Simulation summary

[r2SCAN+rVV10] Ba2Zn2Bi2O (barium zinc bismuth oxide) [#194]: E_hull = 0.0 meV atom⁻¹, atomisation energy per atom = 3.49 eV atom⁻¹, calculated density = 7.29 g/cm3, SOC-corrected formation energy = -1.221 eV atom⁻¹
[r²SCAN] InAl2N3 (indium aluminum nitride) [#36], Al(2p) photoemission peak, reference: aluminium, in space group 225: E_B referred to the valence-band maximum (VBM) = 71.20 eV, XPS chemical shift = -1.50 eV, initial-state contribution to the core-level shift = -3.23 eV, final-state part of the XPS binding energy shift = 1.73 eV
[r²SCAN] Sc4Co7Ge6 (scandium cobalt germanide) [#229]: first moment of the normalized phonon density of states = 205 cm⁻¹, first-moment Debye temperature = 393 K, max. phononic bandgap width = 0 cm⁻¹, energy of zero-point lattice vibrations = 38.1 meV atom⁻¹, mass-specific isochoric heat capacity at 298 K = 0.378 J g⁻¹ K⁻¹
[r²SCAN] Ca5VN5 (calcium vanadium nitride) [#57] (remark: without LO-TO splitting): ω_max(Γ) = 819 cm⁻¹